With r2SCAN+rVV10, we obtain for Pca2₁ Hf0.5Zr0.5O2 with 6.25% Al on cation sites, compensated by vacancies on 1.56% of O sites (on a (001) polar-phase template at +2% epitaxial strain, in its own energetically favored orientation, one Hf15Zr15Al2O63 quasirandom configuration) a mean Bader net atomic charge on aluminum of 2.59 e, a mean Bader net atomic charge on hafnium of 2.73 e, a mean Bader net atomic charge on zirconium of 2.69 e and a mean Bader net atomic charge on oxygen of -1.37 e.

With r2SCAN+rVV10, we obtain for wurtzite-structure AlN with 8.33% of its cation sites occupied by Y (fully relaxed Al44Y4N48 supercell, one special quasi-random structure) a mean Bader net atomic charge on aluminum of 2.50 e, a mean Bader net atomic charge on yttrium of 1.97 e and a mean Bader net atomic charge on nitrogen of -2.45 e.

With r2SCAN+rVV10, we obtain for h-BN-like AlN with 16.7% Nd substitution on the cation sublattice, layers constrained to be planar (fully relaxed Al40Nd8N48 supercell, one special quasi-random structure) a mean Bader net atomic charge on aluminum of 2.50 e, a mean Bader net atomic charge on neodymium of 1.86 e and a mean Bader net atomic charge on nitrogen of -2.39 e.

Calculations on wurtzite AlN with Mg on 25% of the cation sites and Ta on 12.5% of the cation sites ((0001) film at +1% biaxial strain, one quasi-random Al30Mg12Ta6N48 cell) with r2SCAN+rVV10 yield a mean Bader net atomic charge on aluminum of 2.49 e, a mean Bader net atomic charge on tantalum of 2.51 e, a mean Bader net atomic charge on magnesium of 1.70 e and a mean Bader net atomic charge on nitrogen of -2.30 e.

With r2SCAN+rVV10, we obtain for wurtzite-structure AlN with 12.5% of its cation sites occupied by B (fully relaxed Al42B6N48 supercell, one special quasi-random structure) a mean Bader net atomic charge on aluminum of 2.50 e, a mean Bader net atomic charge on boron of 2.18 e and a mean Bader net atomic charge on nitrogen of -2.46 e.

With r2SCAN+rVV10, we obtain for wz-AlN:Mg,Sn with 25% Mg and 25% Sn as percentages of all cation sites (fully relaxed Al24Mg12Sn12N48 supercell, one special quasi-random structure) a mean Bader net atomic charge on aluminum of 2.49 e, a mean Bader net atomic charge on magnesium of 1.70 e, a mean Bader net atomic charge on tin of 2.00 e and a mean Bader net atomic charge on nitrogen of -2.17 e.

Calculations on B1-phase Al0.75Sc0.25N with In occupying 12.5% of cation sites (fully relaxed Al30Sc12In6N48 supercell, one special quasi-random structure) with r2SCAN+rVV10 yield a mean Bader net atomic charge on aluminum of 2.52 e, a mean Bader net atomic charge on scandium of 1.90 e, a mean Bader net atomic charge on indium of 1.68 e and a mean Bader net atomic charge on nitrogen of -2.26 e.

With r2SCAN+rVV10, we obtain for wz-Al0.75Sc0.25N:Zn,Zr with 2.08% Zn and 2.08% Zr as percentages of all cation sites (fully relaxed Al34Sc12ZrZnN48 supercell, one special quasi-random structure) a mean Bader net atomic charge on aluminum of 2.49 e, a mean Bader net atomic charge on scandium of 1.89 e, a mean Bader net atomic charge on zinc of 1.08 e, a mean Bader net atomic charge on zirconium of 2.32 e and a mean Bader net atomic charge on nitrogen of -2.31 e.

Calculations on B1-phase AlN with Sc occupying 41.7% of cation sites (fully relaxed Al28Sc20N48 supercell, one special quasi-random structure) with r2SCAN+rVV10 yield a mean Bader net atomic charge on aluminum of 2.52 e, a mean Bader net atomic charge on scandium of 1.89 e and a mean Bader net atomic charge on nitrogen of -2.26 e.

With r2SCAN+rVV10, we obtain for polar orthorhombic (Pca21) ZrO2 with Al on 6.25% of the cation sites and compensating vacancies on 1.56% of the O sites ((001) film at -3% biaxial strain, one quasi-random Zr30Al2O63 cell) a mean Bader net atomic charge on aluminum of 2.60 e, a mean Bader net atomic charge on zirconium of 2.68 e and a mean Bader net atomic charge on oxygen of -1.36 e.

With r2SCAN+rVV10, we obtain for the layered hexagonal polymorph of Al0.67Sc0.33N (kept unbuckled) containing 2.08% beryllium in its cation sublattice and 2.08% oxygen in its anion sublattice (fully relaxed Al31Sc16BeN47O supercell, one special quasi-random structure) a mean Bader net atomic charge on aluminum of 2.51 e, a mean Bader net atomic charge on scandium of 1.88 e, a mean Bader net atomic charge on beryllium of 1.74 e, a mean Bader net atomic charge on nitrogen of -2.30 e and a mean Bader net atomic charge on oxygen of -1.51 e.

Calculations on wz-AlN:Mg,Ta with 16.7% Mg and 8.33% Ta as percentages of all cation sites ((0001) film, -3% biaxial strain, one Al36Mg8Ta4N48 SQS) with r2SCAN+rVV10 yield a mean Bader net atomic charge on aluminum of 2.50 e, a mean Bader net atomic charge on magnesium of 1.69 e, a mean Bader net atomic charge on tantalum of 2.49 e and a mean Bader net atomic charge on nitrogen of -2.36 e.

Calculations on wurtzite AlN with Ca on 8.33% of the cation sites and Zr on 8.33% of the cation sites ((0001) film at -1% biaxial strain, one quasi-random Al40Ca4Zr4N48 cell) with r2SCAN+rVV10 yield a mean Bader net atomic charge on aluminum of 2.49 e, a mean Bader net atomic charge on calcium of 1.43 e, a mean Bader net atomic charge on zirconium of 2.29 e and a mean Bader net atomic charge on nitrogen of -2.39 e.

With r2SCAN+rVV10, we obtain for rocksalt Al0.67Sc0.33N co-doped with 2.08% Mg on the cation sublattice and 2.08% O on the anion sublattice (fully relaxed Al31Sc16MgN47O supercell, one special quasi-random structure) a mean Bader net atomic charge on aluminum of 2.52 e, a mean Bader net atomic charge on scandium of 1.89 e, a mean Bader net atomic charge on magnesium of 1.71 e, a mean Bader net atomic charge on nitrogen of -2.31 e and a mean Bader net atomic charge on oxygen of -1.65 e.

Calculations on zinc blende AlN with B on 2.08% of the cation sites (stress-free, one quasi-random Al47BN48 cell) with r2SCAN+rVV10 yield a mean Bader net atomic charge on aluminum of 2.49 e, a mean Bader net atomic charge on boron of 2.18 e and a mean Bader net atomic charge on nitrogen of -2.49 e.

Calculations on h-BN-like AlN with 8.33% La substitution on the cation sublattice, layers constrained to be planar (wz (0001) in-plane lattice, ε_∥ = +2%, 1 SQS, Al44La4N48) with r2SCAN+rVV10 yield a mean Bader net atomic charge on aluminum of 2.51 e, a mean Bader net atomic charge on lanthanum of 1.77 e and a mean Bader net atomic charge on nitrogen of -2.45 e.

With r2SCAN+rVV10, we obtain for wurtzite AlN with Sc on 12.5% of the cation sites (stress-free, one quasi-random Al42Sc6N48 cell) a mean Bader net atomic charge on aluminum of 2.50 e, a mean Bader net atomic charge on scandium of 1.88 e and a mean Bader net atomic charge on nitrogen of -2.42 e.

Calculations on nonpolar layered hexagonal AlN with its layers kept flat and 16.7% of its cation sites taken by Sc in unbroken chains along c (no applied stress or strain, modeled with an Al40Sc8N48 cell) with r2SCAN+rVV10 yield a mean Bader net atomic charge on aluminum of 2.52 e, a mean Bader net atomic charge on scandium of 1.89 e and a mean Bader net atomic charge on nitrogen of -2.41 e.

Calculations on wz-AlN:Mg,Ta with 25% Mg and 12.5% Ta as percentages of all cation sites (fully relaxed Al30Mg12Ta6N48 supercell, one special quasi-random structure) with r2SCAN+rVV10 yield a mean Bader net atomic charge on aluminum of 2.49 e, a mean Bader net atomic charge on tantalum of 2.51 e, a mean Bader net atomic charge on magnesium of 1.70 e and a mean Bader net atomic charge on nitrogen of -2.30 e.

Calculations on Hf0.5Zr0.5O2 in the tetragonal P42/nmc phase with 12.5% aluminum and 6.25% tungsten substitution on the cation sublattice (fully relaxed Hf13Zr13Al4W2O64 supercell, one special quasi-random structure) with r2SCAN+rVV10 (remark: the tetragonal cell is distorted, and is tetragonal only on average) yield a mean Bader net atomic charge on aluminum of 2.59 e, a mean Bader net atomic charge on hafnium of 2.73 e, a mean Bader net atomic charge on zirconium of 2.69 e, a mean Bader net atomic charge on tungsten of 3.13 e and a mean Bader net atomic charge on oxygen of -1.36 e.

Calculations on wurtzite Al0.67Sc0.33N with Ca on 6.25% of the cation sites and compensating vacancies on 2.08% of the N sites (stress-free, one quasi-random Al29Sc16Ca3N47 cell) with r2SCAN+rVV10 yield a mean Bader net atomic charge on aluminum of 2.49 e, a mean Bader net atomic charge on scandium of 1.87 e, a mean Bader net atomic charge on calcium of 1.43 e and a mean Bader net atomic charge on nitrogen of -2.26 e.

Calculations on B1-phase AlN with Mg occupying 4.17% and Si occupying 4.17% of cation sites (fully relaxed Al44Mg2Si2N48 supercell, one special quasi-random structure) with r2SCAN+rVV10 yield a mean Bader net atomic charge on aluminum of 2.54 e, a mean Bader net atomic charge on silicon of 3.15 e, a mean Bader net atomic charge on magnesium of 1.71 e and a mean Bader net atomic charge on nitrogen of -2.54 e.

Calculations on zinc and vanadium co-doped zinc blende AlN, 25 at.% Zn and 12.5 at.% V on the cation sublattice (fully relaxed Al30Zn12V6N48 supercell, one special quasi-random structure) with r2SCAN+rVV10 yield a mean Bader net atomic charge on aluminum of 2.49 e, a mean Bader net atomic charge on vanadium of 1.97 e, a mean Bader net atomic charge on zinc of 1.10 e and a mean Bader net atomic charge on nitrogen of -2.08 e.

Calculations on zinc-blende-type AlN alloyed with Y at a cation fraction of 33.3% (fully relaxed Al32Y16N48 supercell, one special quasi-random structure) with r2SCAN+rVV10 yield a mean Bader net atomic charge on aluminum of 2.48 e, a mean Bader net atomic charge on yttrium of 1.94 e and a mean Bader net atomic charge on nitrogen of -2.30 e.

With r2SCAN+rVV10, we obtain for layered hexagonal (held flat) AlN with B on 4.17% of the cation sites (clamped to the wurtzite phase's (0001) plane at +3% biaxial strain, one quasi-random Al46B2N48 cell) a mean Bader net atomic charge on aluminum of 2.53 e, a mean Bader net atomic charge on boron of 2.27 e and a mean Bader net atomic charge on nitrogen of -2.52 e.

Calculations on w-AlN with 6.25% Si and 2.08% compensating vacancies on the cation sublattice ((0001) film, +3% biaxial strain, one Al44Si3N48 SQS) with r2SCAN+rVV10 yield a mean Bader net atomic charge on aluminum of 2.50 e, a mean Bader net atomic charge on silicon of 3.13 e and a mean Bader net atomic charge on nitrogen of -2.48 e.

Calculations on antipolar orthorhombic (Pbca) HfO2 with Al on 12.5% of the cation sites and compensating vacancies on 3.12% of the O sites, with the dopants clustered on neighbouring sites (no applied stress or strain, modeled with a Hf28Al4O62 cell) with r2SCAN+rVV10 yield a mean Bader net atomic charge on aluminum of 2.59 e, a mean Bader net atomic charge on hafnium of 2.72 e and a mean Bader net atomic charge on oxygen of -1.40 e.

Calculations on w-Al0.75Sc0.25N with 6.25% Si and 2.08% compensating vacancies on the cation sublattice ((0001) film, +2% biaxial strain, one Al32Sc12Si3N48 SQS) with r2SCAN+rVV10 yield a mean Bader net atomic charge on aluminum of 2.49 e, a mean Bader net atomic charge on scandium of 1.90 e, a mean Bader net atomic charge on silicon of 3.12 e and a mean Bader net atomic charge on nitrogen of -2.33 e.

Calculations on wurtzite-structure Al0.75Sc0.25N with 8.33% of its cation sites occupied by La ((0001) film, -3% biaxial strain, one Al32Sc12La4N48 SQS) with r2SCAN+rVV10 yield a mean Bader net atomic charge on aluminum of 2.49 e, a mean Bader net atomic charge on lanthanum of 1.77 e, a mean Bader net atomic charge on scandium of 1.86 e and a mean Bader net atomic charge on nitrogen of -2.27 e.